gaseous ZrH4 (name: zirconium tetrahydride) was studied in ωB97X-D3(BJ), where its Zr-H distance (center to ligand) equals 1.845 Å and its H-Zr-H angle equals 109 degrees.
Within ωB97X-D3(BJ), gaseous ZrHF2⁻ (singlet, anion of: difluorohydridozirconium) is found to have a Zr-H distance of 1.918 Å, a Zr-F distance (center to ligand) of 1.957 Å, a F-Zr-F angle of 124 degrees and a F-Zr-H angle of 118 degrees.
Within ωB97X-D3(BJ), gaseous ZrH2F2⁻ (doublet, anion of: difluorodihydridozirconium) is found to have a Zr-H distance (center to ligand) of 1.928 Å, a Zr-F distance (center to ligand) of 1.981 Å, a F-Zr-F angle of 131 degrees, a F-Zr-H angle of 102 degrees and a H-Zr-H angle of 119 degrees.
gaseous ZrHF⁺ (doublet, cation of: fluorohydridozirconium) was studied in ωB97X-D3(BJ), where its Zr-H distance equals 1.802 Å, its Zr-F distance equals 1.835 Å and its F-Zr-H angle equals 111 degrees.